{"compound": "the reaction SiH3Cl* → SiH3* + Cl* on Si-terminated NiSi2(111) precovered with 15.6 Ni per nm²", "system": "1.15 nm² cell", "method": "harmonic transition-state theory on RPBE//rev-vdW-DF2", "log10 k_f(200 °C) in s⁻¹": 9.0, "log10 k_f(300 °C) in s⁻¹": 9.7, "log10 k_f(400 °C) in s⁻¹": 10.1, "log10 k_b (s⁻¹ per site, unit coverages) at 300 °C": 8.2, "log10 γ at 300 °C, γ = reaction probability per gas-surface collision": -0.1}
{"compound": "the reaction Hf(NH)I* + H* → Hf(NH)* + HI* on Hf/N-terminated HfN(100)", "method": "rev-vdW-DF2", "remark": "this method missed its lab check; freeing the products takes more than this barrier; probably too high; only an estimate, as no saddle converged; a reactant or product has no intact minimum", "transition-state energy relative to the separately adsorbed reactants [eV]": 3.25}
{"compound": "ordered inverse spinel Zn2SnO4", "space_group": "P4122", "system": "Ti_{Zn} center, lattice site of multiplicity 4 and Wyckoff letter a, bonded to 6 O, bond lengths averaging 2.13 Å", "method": "HSE06", "remark": "a lower state may be missing; a further charge may be stable; this method missed its lab check", "minimum stable charge state [e]": 0.00}
{"compound": "BSG (Si30B8O72, B:Si = 4:15)", "system": "reaction B-O + HCl → B-Cl + H-O of one molecule with one B-O bond, bond length 1.36 Å, one bond selected for a low transition-state energy, attacked B (CN: 3 O), leaving O (CN: 1 B, 1 Si) at 138° to the B–O bond, molecule beside the bond, not yet reacted", "method": "r2SCAN+rVV10", "remark": "the glass is a bond-switching model", "distance between the attacked B and the leaving O [Å]": 1.37, "distance between the attacked B and the Cl of the molecule [Å]": 3.38, "Cl(molecule)–H(transferred) distance [Å]": 1.29, "O···H distance (leaving atom to transferred atom) [Å]": 2.18}
{"compound": "amorphous indium-zinc oxide (2:1 In:Zn)", "system": "In atom (bonded to 5 O; 3.99 Å from the defect) at interstitial H (charge -1; as H on metal; nearest metals Zn at 1.6 Å, Zn at 2.2 Å, Zn at 2.7 Å, In at 2.8 Å and Zn at 3.0 Å)", "method": "r2SCAN", "remark": "not checked against measurements; a learned potential made the glass; usually not the lowest form at this charge; includes a lasting rearrangement of the glass; without the cell's charged background, about 0.2 eV higher per unit of positive charge; with the core hole its sign may differ", "In 1s binding energy shift in the initial-state approximation, relative to the In mean in the pristine film [eV]": 0.36, "initial-state ΔBE(In 1s) vs. the same atom without the defect [eV]": 0.08}
{"compound": "amorphous In-Ga-Zn oxide (In:Ga:Zn = 5:1:6)", "system": "O atom (bonded to 2 In and 1 Ga; to 3 In and 1 Ga without the defect; 2.69 Å from the defect) at an O vacancy (charge 0; the missing O was bonded to 2 In and 1 Ga; nearest metals In at 1.6 Å, Ga at 1.7 Å, In at 2.4 Å, Zn at 3.3 Å and In at 3.6 Å)", "method": "r2SCAN", "remark": "such values missed their lab check; a learned potential made the glass; it may ionize in a larger cell", "C_Q (e²qQ/h) of ¹⁷O [MHz]": -5.06, "electric field gradient asymmetry parameter": 0.54}
{"compound": "a free-standing (010) film of 4 cation layers cut from polar orthorhombic (Pca21) ZrO2", "system": "polar axis c, with 2 H2O taken up on each face per 27 Å² cell", "method": "PBEsol on r2SCAN+rVV10 geometries", "remark": "the same calculation in r2SCAN+rVV10 missed its lab check; the bare film is only metastable; it may have no barrier to the lower form; only metastable", "E_ads per H2O on the clean slab (negative if exothermic) [eV]": -1.562}
{"compound": "TaCl5 adsorbed on Si-terminated TaSi2(10-12) precovered with 6.5 I per nm²", "system": "1.53 nm² cell", "method": "RPBE//rev-vdW-DF2", "remark": "the same calculation in rev-vdW-DF2 missed its lab check on clean surfaces; the surface itself rearranges; an adsorbed state may be short-lived; the search may have missed a lower arrangement of the layer; the clean surface was searched harder than the layer; it binds differently on the clean surface", "weakening of adsorption relative to the clean surface (positive if weaker) [eV]": 0.49}
{"compound": "gaseous ScMe3", "system": "name: trimethylscandium", "method": "binary-encounter-Bethe (BEB) theory on G0W0 levels//ωB97X-D3(BJ)", "remark": "not checked against measurements", "electron-impact ionisation rate coefficient for Maxwellian electrons at kT = 2 eV [m³/s]": 6.1e-16, "electron-impact ionisation rate coefficient for Maxwellian electrons at kT = 3 eV [m³/s]": 4.3e-15, "electron-impact ionisation rate coefficient for Maxwellian electrons at kT = 5 eV [m³/s]": 2.5e-14, "electron-impact ionisation rate coefficient for Maxwellian electrons at kT = 10 eV [m³/s]": 1.2e-13}
{"compound": "NiAl", "space_group": "Pm-3m", "system": "free-standing 1.07 nm thick (111) film, 13 atomic layers, both faces Al-terminated, with 7.1 N atoms/nm² adsorbed in an ordered layer on the top face, 300 K, current along [10-1]", "method": "PBEsol on rescaled r2SCAN geometries", "remark": "not checked against measurements", "relative conductivity σ/σ_bulk (constant-τ approximation, same τ for both)": 0.266, "ballistic conductance relative to the clean film along the same crystal direction": 0.710}
{"compound": "amorphous Al2O3 capacitor with W(110) electrodes and 6.2 excess O atoms per nm²", "system": "O atom (bonded to 4 Al at 1.83 to 2.09 Å; 4.0 Å from the defect's centre; 3.8 Å into the amorphous Al2O3 from the electrode's outer plane) at an O vacancy (3.8 Å into the amorphous Al2O3 from the electrode's outer plane) in a stack", "method": "r2SCAN ΔSCF", "remark": "atoms' shifts narrowly missed their lab check; one small model of the interface; the stack has a lower, rebuilt form; includes a wider rearrangement of the stack; a lower structure may be missing; the shift's zero is unsure by a few tenths of an eV", "O 1s XPS chemical shift from the mean binding energy 3–5.5 Å from the metal electrode in defect-free amorphous Al2O3 [eV]": 0.54}
{"compound": "WC", "space_group": "P-6m2", "system": "WC-type, (0001)[2-1-10] shear, other stress components relaxed", "method": "RPBE", "remark": "not checked against measurements; in r2SCAN an instability sets in before the peak", "γ_eng at τ_peak [%]": 22.9}
{"compound": "first intermediate in the aqueous cleavage of the Si-N bond of Si(NHSiH3)2(NH2)-NHSiH3 (a cluster model of silicon nitride) by OH⁻ with N(CH3)4⁺", "system": "3 further explicit waters, etchant at 1 mol/L, its parts already together, associative path; at this point: adduct", "method": "B3LYP-D4/C-PCM", "Si–N_LG distance (LG: leaving group) [Å]": 1.762, "length of the new Si-O bond [Å]": 1.863, "entering group–reaction centre–leaving group bond angle [deg]": 90}
{"compound": "fourth intermediate in the aqueous cleavage of the Si-N bond of Si(NHSiH3)(NH2)2-NHSiH3 (a cluster model of silicon nitride) by water", "system": "3 further explicit waters, in pure water, associative path; at this point: adduct", "method": "ωB97M-V/SMD//B3LYP-D4", "Si(central)–N(leaving) Wiberg index": 0.67, "q_IAO(central Si) [e]": 1.72, "charge of the departing N atom in the intrinsic atomic orbital basis [e]": -1.20, "Wiberg index of the Si–O bond just formed": 0.89}
{"compound": "near-interface O vacancy in a-SiO2/β-Ga2O3(-201)", "system": "3.7 Å from interface 1 on the β-Ga2O3 side, 3-fold Ga-coordinated site", "method": "HISS", "remark": "one site in one model; shallow levels aren't counted; a nearby site is lower; a lower state of another sort isn't counted", "lowest-formation-energy charge state, E_F at VBM of β-Ga2O3 [e]": 2, "stable charge with the Fermi level at the CBM of β-Ga2O3 [e]": 0.00}
{"compound": "Hf-O bond breaking by F⁻(aq) in HfO2 modeled as a Hf(OH)3-OHf(OH)3 cluster", "system": "6 additional explicit water molecules, 1 M etchant, pathway in which the metal first binds the incoming group", "method": "PBE0-D3(BJ)/SMD//B3LYP-D4", "remark": "this method missed its lab check; includes the metal's uptake of water; the metal may hold too few waters; forms with a further bridge, which can be much lower, were left out", "G_rel of the reactant complex (RC) at 25 °C, with the infinitely separated reactants set to zero [kJ mol⁻¹]": -91.9, "G(TS1) − G(separated reactants) for Hf–F formation at 25 °C [kJ mol⁻¹]": -60.3, "intermediate free energy referenced to the free reactants (bond not yet broken, entering group other than water bonded to the metal, 25 °C) [kJ mol⁻¹]": -119.7, "free energy of the second transition state (Hf–O bond breaking) relative to the isolated reactants at 25 °C [kJ mol⁻¹]": -69.0, "Gibbs free energy change from the separated reactants to the product complex at 25 °C [kJ mol⁻¹]": -108.8}
{"compound": "interfacial Si dangling bond (C₃ back-bonds) at nitrided SiO2 on polar 4H-SiC", "system": "0.7 Å into the 4H-SiC from interface 1, the Si face, (0001), of 4H-SiC against nitrided SiO2, total charge 0, reaction: Si• + HCl → Si-Cl + H", "method": "r2SCAN+rVV10", "remark": "one path at one site in one model; not checked against measurements", "activation energy of the forward reaction [eV]": 0.14, "activation energy of the reverse reaction [eV]": 0.61, "energy of reaction (final minus initial state) [eV]": -0.47}
{"compound": "interstitial H in amorphous In-Si-Zn oxide (In:Si:Zn = 3:1:2)", "system": "145-atom sample no. 6, Fermi level at the conduction band minimum, against ½H2", "method": "HSE06 (relaxed in HSE06)", "remark": "a learned potential made the glass; not checked against measurements", "E_form (q = +1, most stable site) [eV]": -0.81, "formation energy at the most stable site in charge state -1 (hydride only at charge -1) [eV]": 0.48}
{"compound": "hydroxylated (001) surface of anatase TiO2, bearing 4.7 terminal OH groups per square nanometre", "system": "reaction O-H* + TiI4 → O-TiI3* + HI (first ligand exchange), surface supercell of 1.28 nm²", "method": "RPBE//r2SCAN+rVV10", "remark": "r2SCAN+rVV10 missed its lab check on barriers; a lower path may exist; the saddle may be that of another motion", "activation barrier, largest rise from a minimum to a saddle [eV]": 0.73, "saddle-point energy relative to the separated reactants [eV]": 1.22, "reverse activation energy, taken as the largest rise from a minimum to a saddle point [eV]": 0.59, "ΔE‡_overall, largest rise from any state to a subsequent one, desorption step included [eV]": 1.22}
{"compound": "dangling bond on a germanium atom with two Ge and one O nearest neighbors, in the vicinity of the SiO2/Ge(001) interface", "system": "0.6 Å into the Ge from interface 1, total charge 0, reaction: Ge• + HCl → Ge-Cl + H", "method": "r2SCAN+rVV10 + transition-state theory with a kT/h prefactor", "remark": "one path at one site in one model; a route with other bond changes is lower; the released atom ends up bonded, not free; an end point may not be fully relaxed; may include a change elsewhere in the stack; more than one step, with one saddle converged; not checked against measurements", "log10(k_rev/s⁻¹) with zero-point energy correction at 125 °C": 5.8, "log10(k_rev/s⁻¹) with zero-point energy correction at 400 °C": 8.9}
{"compound": "amorphous phase of In-Ga-Zn-O with 3:1:1 cation stoichiometry", "system": "O atom (bonded to 3 In and 1 Zn; 3.15 Å from the defect) at an O vacancy holding one H (charge -1; as H on metal; the missing O was bonded to 3 In and 1 Zn; nearest metals In at 2.0 Å, Zn at 2.2 Å, In at 2.3 Å, In at 2.3 Å and Ga at 3.0 Å)", "method": "LAK on r2SCAN geometries", "remark": "such values missed their lab check; a learned potential made the glass; it may ionize in a larger cell; metals trap two of the electrons, and in HSE06 such forms are almost never as stable as charge +1; includes a lasting rearrangement of the glass", "C_Q (e²qQ/h) of ¹⁷O [MHz]": 2.27}
{"compound": "hydroxylated α-Al2O3(0001) surface with 15.3 bridging OH groups per nm²", "system": "band of the antisymmetric C-H stretch of CH2 bonded to C and Zn (mixed with the antisymmetric C-H stretch of CH3 bonded to C; one mode per cell) at the reacting site after the step O-SiMe3* + ZnEt2 → O-ZnEt* + SiMe3Et (earlier: SiMe3(NMe2) binds at O-H and loses NMe2 as HNMe2), simulation cell of 1.4 nm²", "method": "r2SCAN+rVV10", "remark": "not checked against measurements; the product may have lower forms", "IR intensity per cell with the field normal to the surface [km/mol]": 0.3}
{"compound": "Cu substituted for Co at the Σ3 (112)[1-10] STGB in cubic fluorite-type CoSi2", "system": "substituted for Co where the boundary is most open, one solute atom per 1.04 nm² of grain boundary", "method": "r2SCAN", "remark": "not checked against measurements", "segregation energy E_seg (zero: solute substituting in bulk CoSi2, negative: bound) [eV]": 0.00}
{"compound": "gas-phase dissociative electron capture by AsH2(hmds) giving AsH2⁻ and a neutral hmds radical", "system": "hmds: bis(trimethylsilyl)amido", "method": "PBE0-D3(BJ)//ωB97X-D3(BJ)", "remark": "not checked against measurements", "0 K thermochemical limit for the reaction [eV]": 1.67}